Simulation summary

compound	space group	measured	method	ΔH$_{f}$ [eV atom⁻¹]
monoclinic Na$_{3}$BiO$_{4}$	P2/c, monoclinic	formation enthalpy -291 kcal/mol (298 K)	r2SCAN+rVV10	-1.57
beta-BaB$_{2}$O$_{4}$	-	-	hybrid DFT (HSE06)	-2.80
tetragonal RaSrBi	I4/mmm, tetragonal	-	r2SCAN+rVV10	-0.95
Zr2CP	P63/mmc	-	DFT (r2SCAN)	-1.24